DFT results

When Ag$_{2}$BiSbSe$_{4}$ (Imma) is calculated with DFT (PBEsol), the average volume per atom is 23.4 Å³ per atom.
We ran DFT (PBEsol) on Ba$_{4}$Cu$_{8}$Te$_{3}$Se$_{5}$ (Pm) and found that its E$_{form}$ is -0.81 eV/atom.